Calculated properties

Pd6Ag3Ge (space group #11); DFT (r2SCAN); bulk modulus 141 GPa
Zr4BN2 (space group #12); DFT (r2SCAN); volume 14.8 Å³/atom
Ge2SeS2 (space group #9); DFT (r2SCAN); electronic permittivity by r2SCAN 6.12
lithium orthoantimonate (space group #13), (011) facet; DFT (r2SCAN); surface energy 0.99 J/m2